Simulation summary

According to SevenNet-0 (machine-learned potential), monoclinic Ba2AlSnP (P21/m) has a K_0 of 28 GPa.
At the MACE-MPA-0 (machine-learned potential) level, orthorhombic ZrV2C2 (Immm) shows a K_0 of 183 GPa.
According to DFT-PBEsol, SrLiSeF (P4/nmm) has a K_0 of 50 GPa.
According to PET-OMat-S (machine-learned potential), triclinic InAl2Ga2Sb5 (P1) has a K_0 of 43 GPa.
According to DFT-PBEsol, orthorhombic Ir3AgCu2Al2 (Pmmm) has a K_0 of 220 GPa.
At the DFT-r2SCAN level, Sc2GaSb (Cmcm) shows a K_0 of 71 GPa.
At the DFT-PBEsol level, rhombohedral ZnCd3TeSe3 (R3m) shows a K_0 of 52 GPa.
According to DFT-r2SCAN, tetragonal ordered Fe3Ga0.5In0.5 (P4/mmm) has a K_0 of 140 GPa.